Simulation summary

We ran GGA-PBEsol on the (110) surface of TiTaNbRh (space group P4mm) (9.0 Å film) and found that its γ_surf is 2.45 J/m^2.
When the (001) surface of Ni2Al5 (space group C2/c) (6.6 Å film) is calculated with r²SCAN, the work function is 4.45 eV.
When hexagonal MnCsBr3 (10-10) (space group P63/mmc) (6.5 Å thick) is calculated with HSE (remark: not the ground state), the calculated band gap E_g is 4.05 eV.
We ran AM05 on the point defect Nb_Hf (site 1 of 3) in trigonal TaHfC2 (space group P3m1) (1/9 substitution) (remark: doubtful: it includes the strain energy of another functional's geometry) and found that its substitution energy is 0.74 eV.
When the point defect Mg_V in tetragonal spinel V2ZnO4 (1/8 substitution) is calculated with r²SCAN, the density of states within about 0.4 eV of the Fermi energy is 0.395 states/eV per atom, the spin polarization near the Fermi level is 1.24 %, the net spin magnetic moment per cell is 1.547 μB and the largest local spin magnetic moment μ_spin is 1.671 μB.
We ran GGA-PBEsol on the point defect Ni_Al (site 1 of 2) in trigonal AlGa3P4 (space group P3m1) (1/6 substitution) (remark: doubtful: the moment doesn't fit the electron count, so bands are partly filled on this k-mesh) and found that its calculated largest gap near E_F is 0.574 eV and its calculated highest occupied to lowest unoccupied eigenvalue gap is 0.000 eV.
When the point defect V_Ni^{×} in monoclinic NiSr2Ge2 (space group C2/m) (simulation box of 30 atoms) is calculated with r²SCAN, the mean outward relaxation of the nearest neighbours around the defect is 0.300 Å and the largest displacement magnitude among host-lattice atoms is 0.373 Å.
When tetragonal Cr2ScYO8 (100) (space group I-4m2) (6.9 Å thick) is calculated with HSE, the valence band maximum below the vacuum level is 6.97 eV.
When the point defect V_Hf^{×} in orthorhombic HfInCuO4 (space group Pmc21) (simulation box of 28 atoms) is calculated with AM05, the density of states within about 0.4 eV of the Fermi energy is 0.364 states/eV per atom.
We ran GGA-PBEsol on monoclinic Ca3SrCdO5 (space group Cm) and found that its formation enthalpy is -2.62 eV/atom.
When the point defect Ni_Au in monoclinic Au2Mg2Ca (space group P2/m) (1/12 substitution) is calculated with r2SCAN+rVV10, the density of states within about 0.4 eV of the Fermi energy is 0.438 states/eV per atom.
We ran WC on the (10-10) surface of CaSn2Te3 (space group P-3m1) (15.4 Å film) and found that its conduction band minimum below the vacuum level is 4.10 eV.